Computed values

crystal, space group, case, functional, remark, result
hexagonal Al5Mo, #182, -, OFR2, -, "near-Fermi-level density of states (DOS, window half-width ≈ 0.4 eV) 0.198 states/eV per atom"
tetragonal Zn2CoFeV8, #139, -, mBEEF, doubtful, "near-Fermi-level density of states (DOS, window half-width ≈ 0.4 eV) 0.929 states/eV per atom; DOS spin polarization near EF 11.62 %; maximum site-projected spin moment 1.655 Bohr magnetons"
rhombohedral In2SnSe4, #166, "R-3m ordering, 40% unlike pairs", rev-vdW-DF2, -, "near-Fermi-level density of states (DOS, window half-width ≈ 0.4 eV) 0.160 states/eV per atom"
orthorhombic MoO2, #60, -, DFT-r2SCAN, -, "near-Fermi-level density of states (DOS, window half-width ≈ 0.4 eV) 0.348 states/eV per atom; relative energy E_rel (reference: Pa-3 structure) -129.9 meV atom⁻¹"
monoclinic Ni3PdTi2HfP4, #6, under an applied pressure of 2 GPa, optB88-vdW, -, "near-Fermi-level density of states (DOS, window half-width ≈ 0.4 eV) 0.381 states/eV per atom"
NbMoSi2C4, P3m1, P3m1 order with 10% unlike pairs, DFT-r2SCAN, "doubtful: the average over energy may be far from the value at the Fermi level itself, and can even change the other way", "near-Fermi-level density of states (DOS, window half-width ≈ 0.4 eV) 0.375 states/eV per atom"
triclinic In2AuCuPd6, #2, "(001) biaxial strain, ε = -0.8%", DFT-HSE06, -, "near-Fermi-level density of states (DOS, window half-width ≈ 0.4 eV) 0.269 states/eV per atom; energy difference ΔE with respect to the unstrained lattice 1.749 meV atom⁻¹; half-trace of the in-plane stress tensor (compression negative) -2.304 GPa"
tetragonal Pt4S, #114, -, AM05, -, "near-Fermi-level density of states (DOS, window half-width ≈ 0.4 eV) 0.627 states/eV per atom"
trigonal PbSi2, #156, -, DFT-PBEsol, -, "near-Fermi-level density of states (DOS, window half-width ≈ 0.4 eV) 0.163 states/eV per atom"
hexagonal Sn5GaMn6Zr, #187, -, DFT-PBEsol, -, "near-Fermi-level density of states (DOS, window half-width ≈ 0.4 eV) 0.626 states/eV per atom; DOS spin polarization near EF 2.02 %; modulus of rigidity (Hill average) 85.93 GPa; VRH Young's modulus 212.2 GPa; single-crystal elastic constant C11 268.9 GPa; single-crystal elastic constant C12 80.41 GPa"
Co8Sn, I4/mmm, no spin, DFT (LDA), -, "near-Fermi-level density of states (DOS, window half-width ≈ 0.4 eV) 2.226 states/eV per atom"
Fe2PtPd4Ni5, Pm, +2.25% biaxial strain in the (001) plane, DFT-PBEsol, -, "near-Fermi-level density of states (DOS, window half-width ≈ 0.4 eV) 1.078 states/eV per atom; DOS spin polarization near EF -50.49 %; maximum site-projected spin moment 3.065 Bohr magnetons; energy difference ΔE with respect to the unstrained lattice 12.40 meV atom⁻¹; half-trace of the in-plane stress tensor (compression negative) 6.961 GPa"